Relaxed structures from a DFT study of CCHCHC(C)C adsorbed on Ir(211) precovered with 3.7 O per nm²

They can include metastable forms and reference structures, such as a clean host or a free molecule. Learned potentials proposed many of the starting structures, and made any amorphous part.

A slab (C6H2Ir72O4), relaxed in rev-vdW-DF2 with the first 36 atoms held:
84
Lattice="10.5678 0 0 -2.1136 10.3543 0 0 0 25" pbc="T T F"
Ir 9.511 0.863 6
Ir 7.397 2.589 6
Ir 5.284 4.314 6
Ir 3.17 6.04 6
Ir 1.057 7.766 6
Ir -1.057 9.492 6
Ir 3.523 0 6.788
Ir 1.409 1.726 6.788
Ir -0.705 3.451 6.788
Ir 7.75 5.177 6.788
Ir 5.636 6.903 6.788
Ir 3.523 8.629 6.788
Ir 5.988 0.863 7.575
Ir 3.875 2.589 7.575
Ir 1.761 4.314 7.575
Ir -0.352 6.04 7.575
Ir 8.102 7.766 7.575
Ir 5.988 9.492 7.575
Ir 0 0 8.363
Ir 8.454 1.726 8.363
Ir 6.341 3.451 8.363
Ir 4.227 5.177 8.363
Ir 2.114 6.903 8.363
Ir 0 8.629 8.363
Ir 2.466 0.863 9.151
Ir 0.352 2.589 9.151
Ir 8.806 4.314 9.151
Ir 6.693 6.04 9.151
Ir 4.579 7.766 9.151
Ir 2.466 9.492 9.151
Ir 7.045 0 9.938
Ir 4.932 1.726 9.938
Ir 2.818 3.451 9.938
Ir 0.705 5.177 9.938
Ir -1.409 6.903 9.938
Ir 7.045 8.629 9.938
Ir 9.505 0.843 10.708
Ir 7.391 2.566 10.695
Ir 5.278 4.294 10.701
Ir 3.153 6.023 10.694
Ir 1.035 7.752 10.716
Ir -1.067 9.481 10.706
Ir 7.762 5.176 11.445
Ir 1.405 1.715 11.497
Ir 9.842 3.43 11.48
Ir 5.627 6.88 11.472
Ir 3.491 8.616 11.479
Ir 1.394 10.343 11.469
Ir 6.011 0.857 12.286
Ir 3.863 2.611 12.28
Ir 1.763 4.32 12.31
Ir -0.36 6.027 12.302
Ir 8.125 7.783 12.278
Ir 6.008 9.494 12.264
Ir 0.038 0.008 13.13
Ir 8.47 1.693 13.101
Ir 6.329 3.418 13.059
Ir 4.215 5.216 13.056
Ir 2.096 6.903 13.097
Ir -0.021 8.633 13.099
Ir 0.332 2.579 13.771
Ir 6.682 6.078 13.826
Ir 4.503 7.751 13.755
Ir 2.483 9.42 13.848
Ir 2.433 0.884 13.861
Ir 8.788 4.226 13.872
Ir 4.948 1.717 14.591
Ir 4.934 10.334 14.616
Ir 0.748 5.153 14.686
Ir -1.383 6.882 14.667
Ir 7.055 8.592 14.651
Ir 3.041 3.608 14.782
C 6.898 4.286 14.772
O 3.712 0.171 15.303
C 4.874 3.404 15.561
C 7.368 6.847 15.621
C 5.972 4.271 15.887
O -0.144 6.303 16.007
O 6.114 9.748 15.953
O 1.998 4.567 16.067
C 6.93 6.313 16.876
C 6.143 5.182 16.981
H 7.182 6.883 17.777
H 5.652 4.954 17.93

A slab (C6H2Ir72O4), relaxed in rev-vdW-DF2 with the first 36 atoms held:
84
Lattice="10.5678 0 0 -2.1136 10.3543 0 0 0 25" pbc="T T F"
Ir 9.511 0.863 6
Ir 7.397 2.589 6
Ir 5.284 4.314 6
Ir 3.17 6.04 6
Ir 1.057 7.766 6
Ir -1.057 9.492 6
Ir 3.523 0 6.788
Ir 1.409 1.726 6.788
Ir -0.705 3.451 6.788
Ir 7.75 5.177 6.788
Ir 5.636 6.903 6.788
Ir 3.523 8.629 6.788
Ir 5.988 0.863 7.575
Ir 3.875 2.589 7.575
Ir 1.761 4.314 7.575
Ir -0.352 6.04 7.575
Ir 8.102 7.766 7.575
Ir 5.988 9.492 7.575
Ir 0 0 8.363
Ir 8.454 1.726 8.363
Ir 6.341 3.451 8.363
Ir 4.227 5.177 8.363
Ir 2.114 6.903 8.363
Ir 0 8.629 8.363
Ir 2.466 0.863 9.151
Ir 0.352 2.589 9.151
Ir 8.806 4.314 9.151
Ir 6.693 6.04 9.151
Ir 4.579 7.766 9.151
Ir 2.466 9.492 9.151
Ir 7.045 0 9.938
Ir 4.932 1.726 9.938
Ir 2.818 3.451 9.938
Ir 0.705 5.177 9.938
Ir -1.409 6.903 9.938
Ir 7.045 8.629 9.938
Ir 9.497 0.833 10.729
Ir 7.383 2.577 10.687
Ir 5.268 4.3 10.717
Ir 3.156 6.025 10.704
Ir 1.055 7.749 10.704
Ir -1.074 9.494 10.709
Ir 3.517 8.622 11.446
Ir 1.385 1.724 11.493
Ir 9.831 3.428 11.461
Ir 7.737 5.146 11.491
Ir 5.63 6.888 11.47
Ir 1.39 10.331 11.458
Ir -0.356 6.049 12.243
Ir 5.975 0.883 12.283
Ir 3.882 2.568 12.274
Ir 1.772 4.336 12.268
Ir 8.131 7.773 12.265
Ir 5.971 9.506 12.279
Ir 0.056 0.089 13.126
Ir 8.416 1.705 13.064
Ir 2.118 6.873 13.121
Ir -0.005 8.642 13.095
Ir 6.351 3.423 13.216
Ir 4.203 5.179 13.154
Ir 2.408 9.398 13.741
Ir 2.504 0.825 13.773
Ir 0.3 2.631 13.814
Ir 8.796 4.274 13.841
Ir 6.749 6.106 13.927
Ir 4.533 7.822 13.86
Ir 2.732 3.381 14.584
C 5.616 4.652 14.623
Ir 0.804 5.143 14.608
Ir -1.393 6.922 14.605
Ir 6.983 8.609 14.642
Ir 4.847 10.352 14.589
Ir 4.893 1.649 14.73
O 8.124 10.029 15.062
O -0.588 3.609 15.352
C 5.834 7.175 15.396
C 4.261 3.211 15.729
O -0.076 6.405 15.835
C 4.948 4.454 15.881
O 6.107 0.789 16.059
C 5.237 6.762 16.609
C 4.814 5.463 16.854
H 5.043 7.534 17.361
H 4.277 5.233 17.776

A slab (C6H2Ir72O4), relaxed in rev-vdW-DF2 with the first 36 atoms held:
84
Lattice="10.5678 0 0 -2.1136 10.3543 0 0 0 25" pbc="T T F"
Ir 9.511 0.863 6
Ir 7.397 2.589 6
Ir 5.284 4.314 6
Ir 3.17 6.04 6
Ir 1.057 7.766 6
Ir -1.057 9.492 6
Ir 3.523 0 6.788
Ir 1.409 1.726 6.788
Ir -0.705 3.451 6.788
Ir 7.75 5.177 6.788
Ir 5.636 6.903 6.788
Ir 3.523 8.629 6.788
Ir 5.988 0.863 7.575
Ir 3.875 2.589 7.575
Ir 1.761 4.314 7.575
Ir -0.352 6.04 7.575
Ir 8.102 7.766 7.575
Ir 5.988 9.492 7.575
Ir 0 0 8.363
Ir 8.454 1.726 8.363
Ir 6.341 3.451 8.363
Ir 4.227 5.177 8.363
Ir 2.114 6.903 8.363
Ir 0 8.629 8.363
Ir 2.466 0.863 9.151
Ir 0.352 2.589 9.151
Ir 8.806 4.314 9.151
Ir 6.693 6.04 9.151
Ir 4.579 7.766 9.151
Ir 2.466 9.492 9.151
Ir 7.045 0 9.938
Ir 4.932 1.726 9.938
Ir 2.818 3.451 9.938
Ir 0.705 5.177 9.938
Ir -1.409 6.903 9.938
Ir 7.045 8.629 9.938
Ir 9.508 0.837 10.712
Ir 7.391 2.567 10.684
Ir 5.277 4.303 10.694
Ir 3.156 6.02 10.696
Ir 1.039 7.752 10.708
Ir -1.07 9.483 10.717
Ir 1.405 1.731 11.447
Ir 9.846 3.424 11.493
Ir 7.752 5.167 11.451
Ir 5.633 6.875 11.478
Ir 3.507 8.603 11.466
Ir 1.383 10.341 11.481
Ir 6.009 0.853 12.284
Ir 3.858 2.601 12.285
Ir 1.753 4.314 12.31
Ir -0.356 6.035 12.298
Ir 8.126 7.789 12.285
Ir 6.015 9.491 12.267
Ir 8.442 1.699 13.076
Ir 6.33 3.426 13.052
Ir 4.205 5.218 13.06
Ir 2.1 6.894 13.103
Ir 0.019 8.623 13.106
Ir 8.457 10.324 13.21
Ir 2.489 0.859 13.842
Ir 0.326 2.591 13.801
Ir 6.692 6.052 13.834
Ir 4.505 7.743 13.76
Ir 2.488 9.478 13.784
Ir 8.801 4.229 13.876
Ir 4.942 1.677 14.552
Ir 4.882 10.334 14.617
Ir 0.741 5.142 14.685
Ir -1.384 6.875 14.67
Ir 7.021 8.539 14.659
Ir 3.156 3.63 14.811
C 6.927 4.262 14.776
O 0.765 0.923 14.905
C 4.948 3.325 15.606
C 7.367 6.812 15.64
C 6.04 4.205 15.917
O 6.063 9.717 15.937
O 2.006 4.514 16.043
O -0.128 6.3 16.007
C 6.969 6.261 16.898
C 6.215 5.108 17.012
H 7.226 6.832 17.796
H 5.751 4.862 17.97

A slab (C6H2Ir72O4), relaxed in rev-vdW-DF2 with the first 36 atoms held:
84
Lattice="10.5678 0 0 -2.1136 10.3543 0 0 0 25" pbc="T T F"
Ir 9.511 0.863 6
Ir 7.397 2.589 6
Ir 5.284 4.314 6
Ir 3.17 6.04 6
Ir 1.057 7.766 6
Ir -1.057 9.492 6
Ir 3.523 0 6.788
Ir 1.409 1.726 6.788
Ir -0.705 3.451 6.788
Ir 7.75 5.177 6.788
Ir 5.636 6.903 6.788
Ir 3.523 8.629 6.788
Ir 5.988 0.863 7.575
Ir 3.875 2.589 7.575
Ir 1.761 4.314 7.575
Ir -0.352 6.04 7.575
Ir 8.102 7.766 7.575
Ir 5.988 9.492 7.575
Ir 0 0 8.363
Ir 8.454 1.726 8.363
Ir 6.341 3.451 8.363
Ir 4.227 5.177 8.363
Ir 2.114 6.903 8.363
Ir 0 8.629 8.363
Ir 2.466 0.863 9.151
Ir 0.352 2.589 9.151
Ir 8.806 4.314 9.151
Ir 6.693 6.04 9.151
Ir 4.579 7.766 9.151
Ir 2.466 9.492 9.151
Ir 7.045 0 9.938
Ir 4.932 1.726 9.938
Ir 2.818 3.451 9.938
Ir 0.705 5.177 9.938
Ir -1.409 6.903 9.938
Ir 7.045 8.629 9.938
Ir 9.496 0.843 10.708
Ir 7.377 2.568 10.704
Ir 5.269 4.291 10.721
Ir 3.152 6.026 10.696
Ir 1.038 7.74 10.701
Ir -1.057 9.485 10.693
Ir 1.415 1.726 11.448
Ir 9.841 3.424 11.464
Ir 7.738 5.152 11.459
Ir 5.626 6.887 11.471
Ir 3.508 8.608 11.458
Ir 1.399 10.334 11.468
Ir 5.989 0.879 12.307
Ir 3.861 2.583 12.318
Ir 1.779 4.323 12.268
Ir -0.349 6.064 12.285
Ir 8.118 7.807 12.272
Ir 5.998 9.489 12.292
Ir 0.035 0.019 13.086
Ir 8.438 1.718 13.091
Ir 2.131 6.894 13.093
Ir 0.017 8.647 13.095
Ir 6.364 3.419 13.218
Ir 4.201 5.172 13.167
Ir 0.298 2.529 13.745
Ir 2.447 0.835 13.777
Ir 8.888 4.35 13.783
Ir 2.453 9.425 13.751
Ir 6.715 6.087 13.878
Ir 4.506 7.781 13.875
C 5.643 4.628 14.638
Ir 0.65 5.165 14.59
Ir -1.317 6.824 14.604
Ir 7.03 0.049 14.68
Ir 4.881 1.643 14.697
Ir 2.705 3.375 14.694
Ir 6.986 8.683 14.665
C 5.818 7.148 15.354
C 4.334 3.195 15.726
O 8.566 8.05 15.813
C 5.023 4.424 15.919
O 1.723 4.556 15.996
O 6.272 9.947 15.98
O 6.07 0.963 16.078
C 5.316 6.739 16.61
C 4.913 5.438 16.889
H 5.181 7.517 17.37
H 4.426 5.21 17.838

A slab (C6H2Ir72O4), relaxed in rev-vdW-DF2 with the first 36 atoms held:
84
Lattice="10.5678 0 0 -2.1136 10.3543 0 0 0 25" pbc="T T F"
Ir 9.511 0.863 6
Ir 7.397 2.589 6
Ir 5.284 4.314 6
Ir 3.17 6.04 6
Ir 1.057 7.766 6
Ir -1.057 9.492 6
Ir 3.523 0 6.788
Ir 1.409 1.726 6.788
Ir -0.705 3.451 6.788
Ir 7.75 5.177 6.788
Ir 5.636 6.903 6.788
Ir 3.523 8.629 6.788
Ir 5.988 0.863 7.575
Ir 3.875 2.589 7.575
Ir 1.761 4.314 7.575
Ir -0.352 6.04 7.575
Ir 8.102 7.766 7.575
Ir 5.988 9.492 7.575
Ir 0 0 8.363
Ir 8.454 1.726 8.363
Ir 6.341 3.451 8.363
Ir 4.227 5.177 8.363
Ir 2.114 6.903 8.363
Ir 0 8.629 8.363
Ir 2.466 0.863 9.151
Ir 0.352 2.589 9.151
Ir 8.806 4.314 9.151
Ir 6.693 6.04 9.151
Ir 4.579 7.766 9.151
Ir 2.466 9.492 9.151
Ir 7.045 0 9.938
Ir 4.932 1.726 9.938
Ir 2.818 3.451 9.938
Ir 0.705 5.177 9.938
Ir -1.409 6.903 9.938
Ir 7.045 8.629 9.938
Ir 9.495 0.839 10.7
Ir 7.385 2.565 10.711
Ir 5.269 4.3 10.699
Ir 3.152 6.02 10.697
Ir 1.045 7.755 10.691
Ir -1.066 9.487 10.701
Ir 1.397 1.711 11.518
Ir 9.855 3.434 11.475
Ir 7.742 5.134 11.481
Ir 5.626 6.878 11.464
Ir 3.513 8.614 11.459
Ir 1.389 10.342 11.471
Ir -0.381 6.039 12.243
Ir 8.1 7.783 12.246
Ir 5.981 0.879 12.305
Ir 3.874 2.577 12.31
Ir 1.783 4.301 12.277
Ir 6.001 9.511 12.277
Ir 2.132 6.908 13.044
Ir 10.548 0.03 13.093
Ir 8.478 1.725 13.082
Ir 6.329 3.454 13.091
Ir 4.209 5.207 13.077
Ir -0.016 8.592 13.157
Ir 6.659 5.977 13.749
Ir 8.714 4.291 13.842
Ir 4.66 7.795 13.772
Ir 2.559 9.505 13.844
Ir 2.451 0.83 13.914
Ir 0.42 2.531 13.884
Ir 9.091 6.863 14.636
Ir 6.996 8.614 14.606
Ir 5.01 10.279 14.608
Ir 4.883 1.912 14.672
Ir 0.684 5.247 14.662
C 0.592 7.257 14.72
Ir 2.902 3.71 14.809
C 0.857 9.494 14.907
O -0.513 3.664 15.274
C 1.269 8.233 15.561
C 2.318 5.392 15.718
O 6.354 1.123 15.82
O 8.144 7.971 15.958
O 4.152 2.979 16.101
C 2.739 6.471 16.523
C 2.253 7.797 16.495
H 2.734 8.534 17.143
H 3.573 6.27 17.205

A slab (Ir72O4), relaxed in rev-vdW-DF2 with the first 36 atoms held:
76
Lattice="10.5678 0 0 -2.1136 10.3543 0 0 0 25" pbc="T T F"
Ir 9.511 0.863 6
Ir 7.397 2.589 6
Ir 5.284 4.314 6
Ir 3.17 6.04 6
Ir 1.057 7.766 6
Ir -1.057 9.492 6
Ir 3.523 0 6.788
Ir 1.409 1.726 6.788
Ir -0.705 3.451 6.788
Ir 7.75 5.177 6.788
Ir 5.636 6.903 6.788
Ir 3.523 8.629 6.788
Ir 5.988 0.863 7.575
Ir 3.875 2.589 7.575
Ir 1.761 4.314 7.575
Ir -0.352 6.04 7.575
Ir 8.102 7.766 7.575
Ir 5.988 9.492 7.575
Ir 0 0 8.363
Ir 8.454 1.726 8.363
Ir 6.341 3.451 8.363
Ir 4.227 5.177 8.363
Ir 2.114 6.903 8.363
Ir 0 8.629 8.363
Ir 2.466 0.863 9.151
Ir 0.352 2.589 9.151
Ir 8.806 4.314 9.151
Ir 6.693 6.04 9.151
Ir 4.579 7.766 9.151
Ir 2.466 9.492 9.151
Ir 7.045 0 9.938
Ir 4.932 1.726 9.938
Ir 2.818 3.451 9.938
Ir 0.705 5.177 9.938
Ir -1.409 6.903 9.938
Ir 7.045 8.629 9.938
Ir 9.495 0.844 10.706
Ir 7.378 2.571 10.714
Ir 5.265 4.288 10.701
Ir 3.155 6.021 10.71
Ir 1.035 7.742 10.701
Ir -1.07 9.469 10.714
Ir 1.393 1.703 11.471
Ir 9.844 3.431 11.471
Ir 7.731 5.162 11.463
Ir 5.619 6.881 11.459
Ir 3.505 8.608 11.459
Ir 1.398 10.333 11.463
Ir 6.01 0.866 12.282
Ir 3.888 2.607 12.294
Ir 1.771 4.326 12.254
Ir -0.337 6.056 12.294
Ir 8.1 7.788 12.283
Ir 5.988 9.491 12.289
Ir 0.012 0 13.111
Ir 8.452 1.737 13.111
Ir 6.35 3.475 13.104
Ir 4.243 5.185 13.114
Ir 2.118 6.92 13.114
Ir 0.021 8.642 13.103
Ir 2.484 0.896 13.78
Ir 0.323 2.554 13.764
Ir 8.835 4.338 13.78
Ir 6.662 6.031 13.766
Ir 4.553 7.734 13.76
Ir 2.463 9.459 13.765
Ir 4.851 1.709 14.584
Ir 2.868 3.366 14.614
Ir 0.61 5.209 14.614
Ir 9.159 6.821 14.584
Ir 6.991 8.661 14.646
Ir 4.973 10.31 14.647
O 1.949 4.545 15.8
O 6.074 1.165 15.887
O 8.379 7.91 15.886
O 6.092 9.619 16.07
